{"formula": "MgTiPtGa", "sg": "F-43m", "xc": "r²SCAN", "states at the Fermi level [per eV per atom]": 0.49}
{"formula": "V5CoIr4", "sg": "P4/mmm, tetragonal", "xc": "r²SCAN", "states at the Fermi level [per eV per atom]": 0.92}
{"formula": "Mg8Sb", "sg": "I4/mmm", "xc": "r²SCAN", "states at the Fermi level [per eV per atom]": 0.40}
{"formula": "Y6AsTe2Se3", "sg": "C2/m, monoclinic", "xc": "r2SCAN+rVV10", "states at the Fermi level [per eV per atom]": 0.38}
{"formula": "ordered Hf0.5Ti0.5Au", "sg": "P4mm, tetragonal", "xc": "r²SCAN", "states at the Fermi level [per eV per atom]": 0.51}
{"formula": "Y2In3Si2", "sg": "C2/m, monoclinic", "xc": "r²SCAN", "states at the Fermi level [per eV per atom]": 0.27}
{"formula": "Y4GeTe4", "sg": "C2/m, monoclinic", "xc": "r2SCAN+rVV10", "states at the Fermi level [per eV per atom]": 0.014}
{"formula": "SbAs3", "sg": "Pmm2, orthorhombic", "xc": "r²SCAN", "states at the Fermi level [per eV per atom]": 0.081}
{"formula": "SrLaSe2", "sg": "R-3m, rhombohedral", "xc": "r2SCAN+rVV10", "states at the Fermi level [per eV per atom]": 0.44}
{"formula": "La6FeSn2", "sg": "Fm-3m, cubic", "xc": "r²SCAN", "states at the Fermi level [per eV per atom]": 0.66}
{"formula": "LaRh2AsP", "sg": "P4/nmm, tetragonal", "xc": "r²SCAN", "states at the Fermi level [per eV per atom]": 0.55}
{"formula": "Ag5Au5Sn2", "sg": "C2/m, monoclinic", "xc": "r²SCAN", "states at the Fermi level [per eV per atom]": 0.29}
{"formula": "Ba2RhPt3Sb4", "sg": "P-4m2", "xc": "r²SCAN", "states at the Fermi level [per eV per atom]": 0.58}
{"formula": "Sc2AuN", "sg": "Cmcm, orthorhombic", "xc": "r²SCAN", "states at the Fermi level [per eV per atom]": 0.62}
{"formula": "K3Pu2ZrS6", "sg": "C2/m", "xc": "r2SCAN+rVV10", "states at the Fermi level [per eV per atom]": 0.39}
{"formula": "Sr3Ni2", "sg": "Cmmm, orthorhombic", "xc": "r²SCAN", "states at the Fermi level [per eV per atom]": 0.57}